First-principles data

Task: estimate the DFT (r2SCAN) result for a nanosheet of VWS₂Te₂ (remark: doubtful).
Answer: work function 4.64 eV

Task: estimate the PBE+D3(BJ) result for a nanosheet of SnCuO₂ (uniaxial strain of -1% parallel to the shortest primitive vector) (remark: doubtful).
Answer: work function 4.88 eV

Task: estimate the DFT (PBEsol) result for a nanosheet of titanium diselenide.
Answer: work function 5.34 eV

Q: What does HSEsol give for a nanosheet of LaNdCl₄ (remark: doubtful: this k-mesh is coarse for a metal)?
A: The work function is 3.79 eV.

Q: What does PW91 give for a nanosheet of NbWS₂Te₂ (remark: doubtful)?
A: The work function is 4.84 eV.

Q: What does hybrid DFT (HSE06) give for a nanosheet of TiSnS₂Se₂ (remark: doubtful: this k-mesh is coarse for a metal)?
A: The work function is 6.01 eV.

Q: What does rSCAN give for a nanosheet of nickel(II) oxide?
A: The work function is 4.84 eV.

Task: estimate the DFT (PBEsol) result for a nanosheet of SnVSe₃S (isotropic in-plane strain of -1.6%) (remark: doubtful).
Answer: work function 5.38 eV

Task: estimate the DFT (r2SCAN) result for a nanosheet of MoHfSe₂Te₂ (remark: doubtful).
Answer: work function 4.62 eV

Task: estimate the DFT (r2SCAN) result for a nanosheet of SnZrSe₄ (+2.4% in-plane uniaxial strain perpendicular to the shortest lattice vector).
Answer: work function 6.14 eV

Q: What does revPBE give for a nanosheet of TiSTe?
A: The work function is 4.98 eV.

Q: What does DFT (LDA) give for a nanosheet of vanadium dioxide (keeping the NbO₂ lattice) (remark: doubtful)?
A: The work function is 7.93 eV.

Task: estimate the PBEsol+SOC result for a nanosheet of MoWTe₄ (isotropic in-plane strain of -1%).
Answer: work function 4.37 eV

Task: estimate the PBEsol+SOC result for a nanosheet of SnHfTe₄.
Answer: work function 5.12 eV

Q: What does DFT (r2SCAN) give for a nanosheet of FeMnP₂S₆?
A: The work function is 5.33 eV.

Task: estimate the DFT (PBE) result for a sheet of SnSb2Se2Te2 (+3.2% uniaxial strain along a shortest lattice vector, other dimensions held) (remark: doubtful).
Answer: work function 4.65 eV

Task: estimate the DFT (PBEsol) result for a nanosheet of WNbSO₃.
Answer: work function 6.51 eV

Task: estimate the DFT (PBEsol) result for a nanosheet of tantalum diselenide.
Answer: work function 4.80 eV

Task: estimate the DFT (LDA) result for a nanosheet of FeCoPBr (remark: doubtful).
Answer: work function 5.00 eV

Q: What does DFT (PBEsol) give for a nanosheet of niobium diselenide (isotropic in-plane strain of +1.2%)?
A: The work function is 5.65 eV.

Q: What does revPBE give for a sheet of Sn2Pt2S4Te3Se (+4.5% uniaxial strain along a shortest lattice vector) (remark: doubtful)?
A: The work function is 4.58 eV.

Q: What does DFT (PBE) give for a sheet of HfTi2Se5Te (on the lattice of HfZr2Se5Te)?
A: The work function is 5.23 eV.

Q: What does DFT (PBEsol) give for a nanosheet of SnTaS₄ (keeping the TaSnSe₄ lattice)?
A: The work function is 5.73 eV.

Task: estimate the DFT (PBEsol) result for a sheet of C (+3% biaxial strain in its plane) (remark: doubtful).
Answer: work function 4.55 eV